First-principles data

We ran r2SCAN meta-GGA on an O atom (bonded to 2 In and 2 Zn; 3.87 Å from the defect) at an O vacancy holding one H (charge +1; as H on metal; the missing O was bonded to 3 In and 1 Zn; nearest metals Zn at 1.9 Å, In at 2.2 Å, In at 2.3 Å, In at 2.7 Å and Zn at 3.6 Å) in a-In–Ga–Zn–O with cation ratio In:Ga:Zn = 1:1:2 (remark: not checked against measurements; a learned potential made the glass; includes a lasting rearrangement of the glass; without the cell's charged background, about 0.2 eV higher per unit of positive charge; with the core hole its sign may differ) and found that its initial-state ΔBE(O 1s) vs. the O mean in the defect-free film is -0.28 eV and its initial-state contribution to the O 1s binding energy shift, referenced to the same atom with no defect present is -0.25 eV.

When an O atom (bonded to 4 Zn; 2.96 Å from the defect) at an O vacancy (charge 0; the missing O was bonded to 2 In and 1 Zn; nearest metals In at 1.7 Å, Zn at 1.7 Å, In at 1.8 Å, Zn at 3.4 Å and Zn at 3.5 Å) in amorphous In-Zn oxide (In:Zn = 1:1) is calculated with r2SCAN meta-GGA (remark: not checked against measurements; a learned potential made the glass; with the core hole its sign may differ), the initial-state ΔBE(O 1s) vs. the O mean in the defect-free film is 0.59 eV and the initial-state contribution to the O 1s binding energy shift, referenced to the same atom with no defect present is 0.21 eV.